## hydroxylated (0001) surface of α-Al₂O₃ with a bridging OH density of 15.3 nm⁻², reaction O-H* + O-WF5* → (O)2WF4* + HF (later ligand exchange; following O-H* + WF6 → O-WF5* + HF; the grafted W is bonded to one O of the surface), 1.37 nm² cell
r²SCAN+rVV10 results
remark: not checked against measurements
ΔE_rxn (separated products): 0.42 eV
reaction energy with products still adsorbed: -0.36 eV
desorption energy of the gas-phase product: 0.78 eV

## reaction Co(CH3C(CH2)CH3)(tmeda)Cl* → Co(tmeda)Cl* + CH3C(CH2)CH3* on Al/Co-terminated CoAl(110), tmeda: tetramethylethylenediamine
rev-vdW-DF2 results
remark: this method puts whole depositions too far uphill; a bond is so stretched that an adsorbate may be little more than its pieces
reaction energy relative to isolated adsorbed species, without coadsorbate interactions: -1.09 eV

## dissociative attachment process e + MgH₂ → H + MgH⁻ in the gas phase
PBE0-D3(BJ)//ωB97X-D3(BJ) results
remark: not checked against measurements
thermochemical reaction threshold ΔE(0 K): 2.00 eV

## reaction Sn(OH)₃-OSn(OH)₃ + HO₂⁻ (aq, Sn-O cleavage, anion O-O bond kept, SnO₂ cluster model), 3 further explicit waters, etchant at 1 mol/L, a path on which the metal first binds the new group
LC-ωPBE-D3(BJ)/SMD//B3LYP-D4 results
remark: this method missed its lab check; the change with temperature is unreliable; the metal has fewer neighbors than in many solids, so may react far more easily than its film; the metal may hold too few waters; ωB97M-V's barriers on metals are below measured ones; forms with a further bridge, which can be much lower, were left out
base-10 logarithm of the per-bond Eyring rate in s⁻¹ at 80 °C and an etchant concentration of 1 mol L⁻¹: 7.4

## gas-phase dissociative electron attachment e⁻ + SiH3(OPh) → SiH2(OPh) + H⁻
r²SCAN-D4//ωB97X-D3(BJ) results
remark: not checked against measurements
thermochemical reaction threshold ΔE(0 K): 3.05 eV

## gas-phase reaction GaH3 + NH3 → GaH2(NH2) + H2
transition-state theory on ωB97M(2)//PBE0-D3(BJ) results
remark: not checked against measurements; the barrier from the reactants' complex may be much higher
log10 of the pseudo-first-order rate coefficient (s⁻¹) at 200 °C under 100 Pa of the co-reactant: -4.2
log10 of the pseudo-first-order rate coefficient (s⁻¹) at 300 °C under 100 Pa of the co-reactant: -2.8
log10 of the pseudo-first-order rate coefficient (s⁻¹) at 400 °C under 100 Pa of the co-reactant: -1.9

## Si dangling bond (backed by two N and one O) with P in place of the Si near the interface of SiO2 on Si3N4, 0.7 Å into the amorphous Si3N4 from interface 2
HSE06 results
remark: one site in one model
net spin moment, q = -2: 0.00 Bohr magnetons
minimum bond length at the P atom (P–N bond), charge state -2: 1.679 Å
intrinsic atomic orbital charge, P atom, q = -2: 0.47 e

## bare (112̄0) face of AlN, neutral In atom on Al's site, 1.07 nm² cell
HSE06-D3(BJ)//r²SCAN+rVV10 results
remark: its k-points omit Γ, so the gap may be too wide
calculated gap of the thin slab with its surface states (with In in the fifth atomic layer): 4.78 eV
highest occupied level of the slab (with In in the fifth atomic layer, relative to vacuum): -6.61 eV
lowest unoccupied level of the slab (with In in the fifth atomic layer, relative to vacuum): -1.83 eV

## amorphous SiBCN with 8% H (modelled as Si28B24N54C8H10), reaction Si-N + H2 → Si-H + H-N of one molecule with one Si-N bond, at one 1.86 Å bond picked for a low transition state, with the attacked Si bonded to 3 N and 1 C, and the leaving N to 3 Si at angles of 107° and 119° to the bond
rev-vdW-DF2 on r²SCAN+rVV10 geometries results
remark: the same calculation in r2SCAN+rVV10 missed its lab check on reaction energies; the glass is a bond-switching model; this glass's gap and easiest reactions may be those of defects
reaction energy relative to the gas-phase molecule and the pristine glass (negative = exothermic): -0.47 eV

## SiO₂(101) (α-cristobalite, single SiOH: 4.9 nm⁻²), Hf atom (in C3H7Cl2HfO; bonded to O and 2 Cl, and to 2 O of the surface) of the adsorbed product of the step O-HfCl3* + iPrOH → O-HfCl2(OiPr)* + HCl (earlier: HfCl4 binds at O-H and loses Cl as HCl), coverage 0.61 per nm²
PBEsol ΔSCF on r²SCAN+rVV10 geometries results
remark: its lab check passed, but had no case like this; its calibration, in a metal, may not carry over; the product may have lower forms; less sure for a transition metal in a compound
Hf 4f7/2 BE (vs. E_vac of the adsorbate-free surface, one-point calibration to experiment): 22.31 eV

## the reaction SiFI* → SiF* + I* on Si-terminated C49-TiSi2(021) (axes a < c < b)
r²SCAN+rVV10//rev-vdW-DF2 results
remark: the same calculation in rev-vdW-DF2 missed its lab check; the saddle has no imaginary mode on a rigid slab; the surface itself rearranges; the barrier may be too low, as DFT didn't follow the whole path
E_a from the adsorbed reactant: 0.14 eV

## underdense amorphous InGaZnO₄ of density 5.24 g/cm³, In atom (neighbours O at 2.02, 2.06, 2.14, 2.18 and 2.31 Å; nearest metal Ga at 3.02 Å; 4.73 Å from the defect) at an O vacancy (charge +1; the missing O was bonded to 2 Ga and 1 Zn; nearest metals Ga at 1.8 Å, Zn at 2.1 Å, Ga at 2.7 Å, Zn at 3.1 Å and Zn at 3.6 Å)
LAK on r²SCAN geometries results
remark: not checked against measurements; a learned potential made the glass; the isotropic part lacks core polarization; this form is never the stable one in HSE06
A_iso(¹¹⁵In): 39.1 MHz
¹¹⁵In HFCC (smallest-magnitude principal component): 36.8 MHz
¹¹⁵In A-tensor principal value (middle by absolute value): 37.6 MHz
largest-magnitude principal value of the ¹¹⁵In hyperfine tensor: 42.7 MHz

## fluorinated bixbyite In₂O₃(111) with 3.4 F/nm², reaction InH* + 2 F* → In vacancy + InHF2(g) at a top In atom (originally bonded to 3 O and 3 F), 1.78 nm² cell
ωB97M-V//r²SCAN+rVV10 results
remark: not checked against measurements; a state may be metastable
E_des of the etch product: 5.04 eV

## amorphous In-Ga-Zn oxide (In:Ga:Zn = 2:3:1), In atom (bonded to 6 O at 2.09 to 2.25 Å), defect-free, quenched sample 2
r2SCAN results
remark: such values missed their lab check, which had only other elements; a learned potential made the glass
¹¹⁵In NQCC (C_Q): 202 MHz
electric-field-gradient (EFG) asymmetry η: 0.84

## L12 Al3Zr(111) with one adsorbed F atom per cell, 116 Å² surface cell
r²SCAN + Boltzmann transport results
remark: this method missed its lab check on pure metals; a wider cell would probably scatter more
diffuse scattering fraction 1 - p (0 for specular scattering): 0.564
thickness-normalized surface resistivity contribution, Δρ·t per surface, thick film: 9.90 μΩ cm nm
diffuse surface scattering cross section per defect: 8.3 Å²
defect contribution to resistivity times film thickness, relative to the clean surface and normalized to 1 defect/nm²: 1.46 μΩ cm nm

## the gas-phase ion-pair formation e⁻ + WSF3 → WSF2⁺ + F⁻ + e⁻
B2GP-PLYP-D3(BJ)//ωB97X-D3(BJ) results
remark: not checked against measurements; spin-contaminated
thermochemical reaction threshold ΔE(0 K): 10.32 eV

## loss of one O atom from adsorbed CH₃CCHC(CH₃)O to the surface, forming CH₃CCHCCH₃* and O*, on Al-terminated RuAl(100)
harmonic transition-state theory on RPBE//rev-vdW-DF2 results
log10 k_fwd (s⁻¹) at 200 °C: 7.0
log10 k_fwd (s⁻¹) at 300 °C: 8.1
log10 k_fwd (s⁻¹) at 400 °C: 8.9
log10 of the reverse rate constant in s⁻¹ at 300 °C, per site at unit coverages: 3.4

## the gas-phase ion-pair formation e⁻ + MoFCl5 → MoFCl4⁺ + Cl⁻ + e⁻
PBE0-D3(BJ)//ωB97X-D3(BJ) results
remark: not checked against measurements
thermochemical reaction threshold ΔE(0 K): 7.11 eV

## (010) surface of YF₃, reaction Y* + 3 F* + 3 Hacac(g) → Y vacancy + Y(acac)3(g) + 3 HF(g) at a top Y atom (originally bonded to 8 F), 1.66 nm² cell
RPBE//r²SCAN+rVV10 results
remark: r2SCAN+rVV10 missed its lab check on which materials etch
overall energy of reaction per atom etched: 2.89 eV

## In3AlAs4 in P-43m, Zr on In's site, an ordered alloy
r²SCAN+rVV10 with HSE06 band edges results
remark: this method missed its lab check
highest thermodynamically stable charge state: 1 e
lowest thermodynamically stable charge state: 0.00 e

## amorphous-phase HfF₄, reaction Hf* + CO(g) → Hf(CO)* at a top Hf atom (originally bonded to 6 F), 1.39 nm² cell
ωB97M-V//r²SCAN+rVV10 results
remark: not checked against measurements; one site of one small amorphous model
energy change on ligand uptake: -0.48 eV

## decomposition of surface-bound HCOOH to surface-bound COOH and H on Ir(111) with 11.6 coadsorbed F atoms per nm², 1.03 nm² cell
RPBE//rev-vdW-DF2 results
remark: not checked against measurements
reaction energy relative to isolated adsorbed species, without coadsorbate interactions: -0.02 eV

## β-Si₃N₄(0001) slab carrying 6.0 OH and 6.0 NH surface groups per nm², reaction Ru(PhEt)(Et-chd) → RuC8H12(H)* + C8H10* (addition of the surface's N-H to its Et-chd ligand and its Ru, with what it took from the surface in brackets, in which further bonds part too; Ru(PhEt)(Et-chd) = (1-ethyl-1,4-cyclohexadiene)(ethylbenzene)ruthenium), 1.50 nm² cell
optB88-vdW//r²SCAN+rVV10 results
remark: not checked against measurements; other bonds change too; the path runs on past a lower product; the slab has a lower form
reaction energy from the separated reactants to the adsorbed products: 0.73 eV

## gas-phase reaction B(NEtMe)3 + HF → BF(NEtMe)2 + HNEtMe
r²SCAN-D4//PBE0-D3(BJ) results
remark: not checked against measurements; the barrier from the reactants' complex may be much higher
enthalpy of activation, ΔH‡, at T = 298 K for a single step, with separated reactants as the zero of enthalpy: 33.6 kJ/mol